formula & symmetry & system & functional & remark & ionization potential [eV] \\
\hline
Zn3CdO4 (100) & #121 & 11.7 Å thin film & PBEsol & - & 6.45 \\
CuYOSe (100) & #129 & 5.8 Å thin film & mBEEF & - & 3.56 \\
Tl2MgSiSe4 (100) & #121 & 11.9 Å thin film & r2SCAN & - & 5.99 \\
AlIn2NP2 (100) & #44 & 9.4 Å thin film & PBEsol & - & 5.09 \\
MnCO3 (001) & #13 & 11.6 Å thin film & PBEsol & not the ground state & 5.15 \\
TaNaOCl4 & - & 2D form & r2SCAN & - & 8.27 \\
Cd2ZnSe3 & Cmc21 & (110) surface, 4.1 Å film & HSE06 & - & 6.53 \\
CdTlBr3 (010) & #62 & 6.1 Å thin film & PBEsol & - & 6.72 \\
Zn2KRbP2 (11-20) & #164 & 8.1 Å thin film & LDA & - & 3.52 \\
InSbSe3 & - & neutral missing Se atom (V_Se) (next to 1 In and 2 Sb) in a sheet, simulation box of 20 atoms & r2SCAN & - & 5.01 \\
NiSn2F6 & #147 & 2D form, 2-layer & TASK & - & 6.65 \\
Pb5SSe2Te2 & Immm & (100) surface, 8.8 Å film & PBEsol & - & 4.45 \\
CdRb2F2Cl2 (100) & #139 & 4.6 Å thin film & HISS & - & 7.86 \\
HPbOI & - & 2D form & HSEsol & - & 6.20 \\
Li2O (100) & #136 & 10.7 Å thin film & r2SCAN & - & 3.35 \\
ZnCa4O5 (110) & #79 & 10.4 Å thin film & r2SCAN & - & 3.66 \\
LaFI2 & #194 & 2D form, 4-layer & rVV10 & - & 6.49 \\
CsBrF6 & R-3m & (11-20) surface, 8.6 Å film & r2SCAN-L & - & 7.81 \\
beta-PbO2 & P42/mnm & (110) surface, 7.1 Å film & HSE06 & - & 8.74 \\
HfZrAs2S2 & Imm2 & (100) surface, 3.6 Å film & HISS & - & 3.95 \\
AgBa2SbO6 (100) & #87 & 8.4 Å thin film & vdW-DF-cx & - & 5.32 \\
GaInS2Se (010) & #8 & 3.8 Å thin film & LDA & - & 6.02 \\
FrPbCO3F & P-6m2 & (11-20) surface, 13.5 Å film & r2SCAN+rVV10 & - & 5.65 \\
AsP3 & - & Se substituting for As in a sheet, 1 in 12 & PBEsol & doubtful & 5.01 \\